Calculated properties

[SevenNet-0 (machine-learned potential)] Co2FePb (Fm-3m): polycrystalline shear modulus in the Voigt-Reuss-Hill approximation = 22.96 GPa, VRH-averaged elastic modulus E = 65.79 GPa, single-crystal elastic constant C11 = 177.4 GPa, single-crystal elastic constant C12 = 155.2 GPa, single-crystal elastic constant C44 = 37.14 GPa, Poisson's ratio (Hill) = 0.433
[PBEsol+D3] PH2F3 (Cmcm), at 1.5 GPa: calculated E_g = 5.62 eV
[GW (G0W0 from HSE06)] cubic strontium aluminum niobate (Fm-3m): calculated E_g = 5.36 eV
[r2SCAN] orthorhombic Al3AsBPSb2 (Amm2) (remark: doubtful): lowest zone-centre optic mode frequency (negative when imaginary) = -126.1 1/cm
[PBEsol] Bi2ScAlO6 (R3): conduction-band effective mass = 0.56 mₑ
[PET-OMAD-S (machine-learned potential)] tetragonal As4CdIn2Pb (I-42m): volume = 28.9 A^3/atom
[PET-OMAD-S (machine-learned potential)] Cs2AgBiCl6 double perovskite (Fm-3m): enthalpy of formation = -1.39 eV per atom
[TASK] triclinic AgCuIn2S2Se2 (P1): harmonic mean of the directional hole effective masses = 0.451 mₑ